Simulation summary

Calculations on CrFe2Co4Pt9 (P4/mmm, no. 123) with r2SCAN yield a bulk elastic modulus of 226 GPa.